Compound & Symmetry & System & Theory & Remark & Formation energy from the elements [eV per atom] \\
\hline
Zr5Si2.25Pt0.75 & P63/mcm & random alloy & r²SCAN & - & -0.84 \\
BaSrIn$_{2}$O$_{5}$ & Ima2, orthorhombic & random substitutional alloy & r²SCAN & - & -2.33 \\
Pb$_{0.867}$Ag$_{0.133}$Se & Fm$\bar{3}$m, cubic & random substitutional alloy & r²SCAN+rVV10 & - & -0.56 \\
Lu0.35Bi0.65VO4 & I41/a & random alloy & r²SCAN & - & -2.50 \\
As1.25Ni0.75Se3 & P21/c & random alloy & r²SCAN+rVV10 & The cell didn't keep the structure that is given, since its atoms moved up to 1.1 Å from their sites and it was strained by 7%, so its values are those of a distorted form & -0.07 \\
Gd$_{2}$Si$_{0.75}$Ge$_{0.25}$O$_{5}$ & P2$_{1}$/c, monoclinic & random substitutional alloy & r²SCAN & - & -3.45 \\
CoSBr & Pmmn, orthorhombic & - & r²SCAN+rVV10 & - & -0.50 \\
Sc$_{0.25}$Zr$_{0.75}$Al$_{3}$ & Pm$\bar{3}$m, cubic & random substitutional alloy & r²SCAN & - & -0.50 \\
Ba3VAsO8 & R-3m & random alloy & r²SCAN & - & -2.83 \\
V0.5Nb1.5GaC & P63/mmc & random alloy & r²SCAN & - & -0.58 \\
Ge$_{2.667}$Si$_{0.333}$N$_{4}$ & P6$_{3}$/m, hexagonal & random substitutional alloy & r²SCAN & - & -0.28 \\
La$_{2}$NiPt$_{0.75}$Mn$_{0.25}$O$_{6}$ & P2$_{1}$/c, monoclinic & random substitutional alloy & r²SCAN+U & - & -2.56 \\
Ca-La-Pd compound Ca$_{2}$La$_{2}$Pd$_{15}$ & R$\bar{3}$m, rhombohedral & - & r²SCAN & - & -0.55 \\
KSbO3-type La$_{3}$Ir$_{3}$O$_{11}$ & - & - & r²SCAN & - & -2.21 \\
BaMo0.25Sn0.75O3 & Pm-3m & random alloy & r²SCAN+U & - & -2.56 \\
Lu0.125Bi0.875VO4 & I41/amd & random alloy & r²SCAN & - & -2.25 \\